Simulation summary

When an O atom (neighbours Ga at 1.91 Å (which has 3 O), In at 2.20 Å (6 O), In at 2.25 Å (6 O), In at 2.27 Å (6 O); 2.53 Å from the defect) at an O vacancy with one H 2.0 Å away (charge -1; as H on metal; the missing O was bonded to 3 In and 1 Ga; the metals nearest to the vacant site are Ga at 1.8 Å, In at 1.8 Å, In at 2.2 Å, In at 2.4 Å and Ga at 3.8 Å) in amorphous In-Ga-Zn-O (In:Ga:Zn = 3:2:1) is calculated with LAK on r2SCAN geometries (remark: such values missed their lab check; a learned potential made the glass; it may ionize in a larger cell; metals trap two of the electrons, and in HSE06 such forms are almost never as stable as charge +1; the sign means little, as η is near 1), the ¹⁷O quadrupolar coupling constant C_Q is 1.49 MHz and the η_Q is 0.96.

We ran HSE06 on interstitial sodium diffusion in wurtzite BeO (P63mc, no. 186) (path: the lowest for long-range travel within one plane, charge +1) (remark: not checked against measurements) and found that its migration energy ΔE_m is 0.55 eV, its migration volume (positive if pressure raises the barrier) is 0.2 Å³, its strain derivative of the migration barrier for biaxial strain in the (001) plane (tensile positive) is 97 meV/% and its strain coefficient of the migration energy under uniaxial tension along [100] is 36 meV/%.

We ran HSE06 (relaxed in HSE06) + transition-state theory with r2SCAN prefactors on interstitial H in amorphous In-Ga-Zn oxide (In:Ga:Zn = 2:1:3) (mean over sites) (remark: a learned potential made the glass; not checked against measurements; in r2SCAN it would probably ionise first at some sites) and found that its order of magnitude (log10) of the per-second rate of the lowest-barrier H hop among the metals at 100 °C, charge state -1 is 3.4.

When one Ag adatom on the W(110) surface biaxially compressed by 3% is calculated with r2SCAN+rVV10 (remark: this method missed its lab check on metal adatoms), the ΔE_ads from the free atom (negative = exothermic) is -3.117 eV.